First-principles data

compound & space group & system & functional & remark & result \\
\hline
ordered BiSbS$_{1.5}$Te$_{1.5}$ & Cm & (010) surface, 6.2 Å thick layer & DFT (r2SCAN) & doubtful: it includes the strain energy of another functional's geometry & specific surface energy 0.29 J/m2 \\
SrMgSeTe & R3m & (11$\bar{2}$0) surface, 4.3 Å thick layer & DFT (PBE) & - & VBM depth below vacuum 4.75 eV \\
ordered Ga$_{0.8}$Al$_{0.2}$As & Cm & (010) surface, 4.0 Å thick layer & HSE06@PBE & - & VBM depth below vacuum 5.69 eV \\
ScIn$_2$GaAl$_2$N$_6$ & Cm & - & DFT (r2SCAN) & - & ΔH$_f$ -0.96 eV/atom \\
Si$_2$CGe & R3m & (11$\bar{2}$0) surface, 10.1 Å thick layer & BLYP & doubtful: the cells may differ in a second way, such as a distortion that only some of them made, so their differences needn't come from the stated change & D(E$_F$) 0.267 states/eV per atom \\
K$_6$Si$_2$O$_7$ & P2$_1$/c & V$_{K}$ (q = 0) (site 1 of 3), 30-atom supercell, referenced to the pure elements & r2SCAN+D3(BJ) & doubtful: it includes the strain energy of another functional's geometry & energy of formation 4.18 eV \\
YP & Fm$\bar{3}$m & (001) surface, 11.2 Å thick layer & DFT (PBE) & doubtful: it includes the strain energy of another functional's geometry & specific surface energy 0.74 J/m2 \\
ordered Si$_{0.625}$Ge$_{0.375}$ & P$\bar{4}$3m & - & PET-MAD-S 1.6 (machine-learned potential) & - & ΔH$_f$ 0.00 eV/atom \\
ordered InSe$_{0.5}$S$_{0.5}$ & Pmn2$_1$ & (100) surface, 8.2 Å thick layer & DFT (PBE) & - & specific surface energy 0.40 J/m2 \\
ordered Ge$_{0.125}$Si$_{0.875}$ & R3 & C$_{Ge}$, site fraction 1/4 & DFT (LDA) & - & density of states within about 0.4 eV of the Fermi energy 0.150 states/eV per atom \\
ZrSiC$_2$ & P3m1 & (11$\bar{2}$0) surface, 5.0 Å thick layer & DFT (LDA) & - & workfunction 3.80 eV \\
CdNiSe2 & R3m & (11-20) surface, 4.1 Å film & DFT (PBEsol) & - & net magnetization 0.17 Bohr magnetons per atom \\
ZnTiSb$_2$ & R3m & atomically thin sheet, 1-layer slab & PBE+D3(BJ) & - & cleavage energy E$_{cl}$ 0.56 J/m2 \\
Al3NPAs & Imm2 & (010) surface, 3.7 Å film & DFT (PBEsol) & - & EA 3.84 eV \\
TlAg$_2$I$_3$ & Cmcm & - & DFT (PBEsol) & - & a-axis length 10.52 angstrom; lattice parameter b 14.15 angstrom; lattice parameter c 5.619 angstrom \\
Pd4TeSe7 & R3 & - & DFT (r2SCAN) & - & atomic volume 20.8 Å³ per atom \\
SrPbCl$_4$ & R$\bar{3}$m & (11$\bar{2}$0) surface, 7.5 Å thick layer & DFT (PBE) & - & specific surface energy 0.23 J/m2 \\
GaSe & - & atomically thin sheet & DFT (PBEsol) & - & average in-plane Young's modulus Y$_{2D}$ 71.83 N/m \\
YMoSe3 & P3m1 & sheet, 2 layers & DFT (LDA) & doubtful & workfunction 4.65 eV \\
ordered Mg$_{0.2}$Cd$_{0.2}$Zn$_{0.6}$S & R3m & - & DFT (PBEsol) & - & atomic volume 20.9 Å³ per atom \\
D019 WCo$_3$ & P6$_3$/mmc & (0001) surface, 8.2 Å thick layer & DFT (PBE) & - & nearest-neighbor distance averaged over all atoms 2.451 angstrom; slab thickness between the outermost nuclei 6.120 angstrom; shortest interatomic distance 2.443 angstrom \\
Zr$_4$CoAu & I422 & (100) surface, 13.3 Å thick layer & RPBE & - & workfunction 3.02 eV \\
Hf2TiS6 & C2/m & - & r2SCAN+D3(BJ) & doubtful & electron band mass 0.77 m0 \\
RuIr & P4/mmm & (110) surface, 3.8 Å film & DFT (LDA) & doubtful: it includes the strain energy of another functional's geometry & specific surface energy 3.54 J/m2 \\
YAlO$_3$ & R$\bar{3}$c & (11$\bar{2}$0) surface, 10.5 Å thick layer & MACE-MPA-0 (machine-learned potential) & - & specific surface energy 1.18 J/m2 \\
TiNbCo$_6$ & P4/mmm & - & DFT (PBEsol) & - & density of states within about 0.4 eV of the Fermi energy 1.200 states/eV per atom \\
CdZn$_2$STe$_2$ & Cm & - & DFT (PBEsol) & - & calculated max. energy gap near E$_F$ 0.680 eV; calculated gap between the highest occupied and lowest unoccupied levels 0.680 eV \\
SnSiO4 & Cmmm & Bi substituting for Sn, 1 in 4 & mBJ & doubtful & total magnetization of the cell 0.500 Bohr magnetons; largest atomic spin magnetic moment 0.108 Bohr magnetons \\
Fe$_2$S$_3$ & R$\bar{3}$c & - & DFT (PBE) & - & atomic volume 13.9 Å³ per atom \\
SnGe4Si & Imm2 & - & DFT (PBEsol) & - & a-axis length 4.088 angstrom; lattice parameter b 4.104 angstrom; lattice parameter c 17.33 angstrom; mass density 4.994 g cm⁻³; nearest-neighbor distance averaged over all atoms 2.480 angstrom; d$_{min}$ (non-H atoms only) 2.443 angstrom \\
Tl$_3$VSe$_4$ & I$\bar{4}$3m & As$_{Se}$, site fraction 1/16 & DFT (LDA) & doubtful: it includes the strain energy of another functional's geometry & substitutional energy 2.02 eV \\
In2GaP3 & P3m1 & (11-20) surface, 4.1 Å film & DFT (PBEsol) & - & specific surface energy 0.56 J/m2 \\